Calculated properties

compound, space group, functional, ρ_calc [g/cc], E_compound − E_competing phases [meV atom⁻¹], cohesive energy of the solid [eV/atom], electronic DOS g(E_F) [per eV per atom]
Au2GaSi2, P21/m, r2SCAN, 8.92, 27, 3.87, 0.21